DFT results

At the ωB97M-V/SMD//B3LYP-D4 level, HF-induced splitting of SiF₃-OSiH₃ (SiO₂ model cluster) at its Si–O bond under aqueous conditions (with 6 extra explicit water molecules and 1 M etchant, via an associative route) (remark: this method missed its lab check; in ωB97M-V/SMD it lies below a neighboring minimum, so is no barrier from that side) shows a Gibbs energy of the third transition state relative to the separated reactants (H transfer, 25 °C) of -11.5 kJ/mol.